Calculated properties

At the DFT-r2SCAN level, Pb<sub>8</sub>Rb<sub>6</sub>Tl (R-3, No. 148) shows a magnetic moment of 0.00 μB per atom. At the DFT-HSE06 level, F<sub>7</sub>PbTa (P2<sub>1</sub>/m, No. 11) shows a magnetic moment of 0.00 μB per atom. According to DFT-r2SCAN, MgO<sub>4</sub>Pb<sub>3</sub> (P6<sub>3</sub>/m, No. 176) has a magnetic moment of 0.00 μB per atom. According to DFT-r2SCAN, HfO<sub>3</sub>Ti<sub>2</sub> (P-62m, No. 189) has a magnetic moment of 0.00 μB per atom.